DFT results

When the reaction Al(hfac)2* + F* → Al vacancy + AlF(hfac)2(g) at a top Al atom (originally bonded to 5 F) on alpha-AlF3 (01-12), 5-fold coordinated site (A = 1.92 nm² per surface cell) is calculated with ωB97M-V//r²SCAN+rVV10 (remark: not checked against measurements; a state may be metastable), the desorption energy of the etch product is 4.75 eV.